[HSE06] In6MoO12 in R-3, #148, nitrogen dopant on an oxygen site (N_O), site 18f at 0.02 0.18 0.88 (remark: further charges may be stable): transition level above valence band (+3/-1) = 2.14 eV, transition level below conduction band (+3/-1) = 1.53 eV
[r2SCAN+rVV10 with HSE06 band edges] BiIn2Se4 in P4/nnc, #126, antimony dopant on a selenium site (Sb_Se): transition level above valence band (+3/+2) = 0.35 eV, transition level below conduction band (+3/+2) = 1.94 eV, transition level above valence band (+2/+1) = 0.38 eV, transition level below conduction band (+2/+1) = 1.91 eV, transition level above valence band (0/-1) = 0.77 eV, transition level below conduction band (0/-1) = 1.52 eV
[r2SCAN with HSE06 band edges] Ba2SrO3 in Immm, interstitial Ba (remark: further charges may be stable): transition level above valence band (+2/+1) = 3.53 eV, transition level below conduction band (+2/+1) = 0.02 eV, transition level above valence band (+1/0) = 3.54 eV, transition level below conduction band (+1/0) = 0.00 eV
[r2SCAN+rVV10 with HSE06 band edges] Ge3F8 in P21/c, #14, interstitial hydrogen atom (H_i): transition level above valence band (+1/-1) = 3.20 eV, transition level below conduction band (+1/-1) = 2.67 eV
[r2SCAN with HSE06 band edges] barium disilicate in C2/c, #15, chlorine dopant on an oxygen site (Cl_O), site 8f at 0.23 0.01 0.91: transition level above valence band (+1/-1) = 4.81 eV, transition level below conduction band (+1/-1) = 1.76 eV
[HSE06] TeO3 in R-3c, interstitial H: transition level above valence band (+1/0) = 2.89 eV, transition level below conduction band (+1/0) = 0.04 eV
[HSE06] Mg2InSbN4 in Pmn21, N vacancy, site 4b at 0.24 0.83 0.12: transition level above valence band (+2/+1) = 0.17 eV, transition level below conduction band (+2/+1) = 2.08 eV, transition level above valence band (+1/0) = 2.21 eV, transition level below conduction band (+1/0) = 0.03 eV
[HSE06] AgAuCl4 in C2/c, S on Cl's site, site 8f at 0.12 0.02 0.41: transition level above valence band (+1/0) = 0.32 eV, transition level below conduction band (+1/0) = 1.45 eV
[HSE06] Hf2TiS6 in C2/m, #12, interstitial hydrogen atom (H_i) (remark: further charges may be stable): transition level above valence band (+1/0) = 1.07 eV, transition level below conduction band (+1/0) = 0.24 eV
[r2SCAN with HSE06 band edges] SrBe2N2 in I4/mcm, #140, nitrogen self-interstitial (N_i): transition level above valence band (+1/0) = 0.84 eV, transition level below conduction band (+1/0) = 2.23 eV, transition level above valence band (0/-1) = 1.53 eV, transition level below conduction band (0/-1) = 1.53 eV
[r2SCAN+rVV10 with HSE06 band edges] γ-indium monoselenide in R3m, #160, interstitial hydrogen atom (H_i): transition level above valence band (+1/-1) = 0.67 eV, transition level below conduction band (+1/-1) = 0.48 eV
[DD-RSH-CAM] Ga5P3Se3 in Pmm2, #25, fluorine dopant on a selenium site (F_Se), site 1b at 0 0.5 0.26 (remark: further charges may be stable): transition level above valence band (+1/-1) = 1.31 eV, transition level below conduction band (+1/-1) = 0.49 eV